Ga2 Pd5 Pt1 (Pbam, #55) by r2SCAN meta-GGA => C_abs/V of a small sphere in water (400–700 nm) 12 μm²/μm³, C_abs/V of a small sphere in water (700–1350 nm) 4.5 μm²/μm³